Calculations on a neutral vacancy on the Hg sublattice (VHg) (site 2 of 2) in MgCdHgS3 in Cm (24-atom supercell) with r²SCAN+D4 (remark: doubtful: the moment doesn't fit the electron count, so bands are partly filled on this k-mesh) yield a theoretical widest gap in the density of states around E_F of 1.371 eV and a theoretical highest occupied to lowest unoccupied eigenvalue gap of 0.000 eV.

Calculations on a (001) slab of CoPSe in Pbca (11.1 Å thick layer) with HSE06 yield a theoretical electronic band gap of 1.1 eV.

Calculations on neutral O at an interstitial site (O_i) in La14InAl in P4/mmm (32-atom supercell) with HSE06 yield an average DOS within approximately ±0.4 eV of the Fermi level of 1.034 states/eV per atom.

Calculations on Ga incorporated on the Sb sublattice (GaSb) (site 2 of 3) in hexagonal Sb2Te in P-3m1 (on 1 of 24 sublattice sites) with BEEF-vdW yield an average DOS within approximately ±0.4 eV of the Fermi level of 0.233 states/eV per atom.

With PBEsol+DMFT, we obtain for a (001) slab of NbPtAu in Cmcm (11.6 Å thick layer) a theoretical electronic band gap of 0.0 eV.

With PBEsol+DMFT, we obtain for TiRuCoGe in F-43m a largest paramagnetic-state d-shell local moment at long times of 0.616 μB and a maximum equal-time d-shell moment of 1.478 μB.

With MACE-MPA-0+D3(BJ) (machine-learned potential), we obtain for a neutral vacancy on the Mg sublattice (VMg) (site 1 of 2) in Mg2Zn6S7Se in Cm (pure-element reservoirs, 32-atom supercell) a formation energy E_f of 5.1 eV.

Calculations on RbMgP in P4/nmm with HSE06 yield an average electron effective mass of 0.20 m_e.

Calculations on a neutral Sn-on-Ga antisite (5-fold site) in Sr2Rh4Ga3Sn in P-4m2 (30-atom cell) with r²SCAN yield an average DOS within approximately ±0.4 eV of the Fermi level of 0.432 states/eV per atom.

With PBEsol, we obtain for a neutral Pt-on-Y antisite (6-fold site) in Y2Pt5Cu5 in Pmmm (24-atom cell) an average DOS within approximately ±0.4 eV of the Fermi level of 0.546 states/eV per atom.

With HSE12s, we obtain for Sr5Ag2Zn in Fmmm an average DOS within approximately ±0.4 eV of the Fermi level of 0.695 states/eV per atom.

Calculations on Mn2CoRh5Al8 in I4/mmm with PBEsol yield an enthalpy of formation of -0.8 eV per atom.

Calculations on Ta5Nb3N8 in Amm2 with PET-OMat-S (machine-learned potential) yield a Hill shear modulus of 178.7 GPa, an isotropic Young's modulus in the Voigt–Reuss–Hill (VRH) scheme of 456.3 GPa, a highest Γ-point phonon frequency of the simulation cell of 643.8 cm^-1, a ΔE_mix vs. P63/mmc NbN and P63/mmc TaN of -7.666 meV/atom, a polycrystalline Poisson's ratio ν (Hill average) of 0.277 and a longitudinal wave speed c_L in a polycrystal of 6.825 km/s.

Calculations on As incorporated on the Ti sublattice (AsTi) in anti-CdI2-type Ti2O in P-3m1 (on 1 of 18 sublattice sites) with PBEsol yield an average DOS within approximately ±0.4 eV of the Fermi level of 0.498 states/eV per atom.

With MEAM (force field), we obtain for Mn2CoFe3 in P-3m1 a volume per atom of 12 Å3/atom.

With r²SCAN+D3(BJ), we obtain for neutral antisite La on the Hf sublattice (LaHf) in La2HfO5 in Cmcm (pure-element reservoirs, 48-atom supercell) a formation energy E_f of 3.8 eV.